When the initial uptake of (cyclopentadienyl)trimethoxohafnium with no inhibitor on bare cubic TaN(100), distorted versus amorphous SiO2 with 4.1 OH per nm² (precursor at 10 Pa) is calculated with transition-state theory on rev-vdW-DF2//r2SCAN+rVV10 (no better than guessing on published processes) (remark: this method missed its lab check on sticking probabilities; first steps on ideal surfaces, not a film's selectivity; one patch of a glass that a learned potential made; the slab has a lower form; this approach missed its lab check on selectivity; uptake on TaN(100) may be too high), the log10 of the uptake rate on TaN(100) over that on SiO2 at 150 °C is 0.0, the log10 of the uptake rate on TaN(100) over that on SiO2 at 250 °C is 0.3 and the log10 of the uptake rate on TaN(100) over that on SiO2 at 350 °C is 1.6.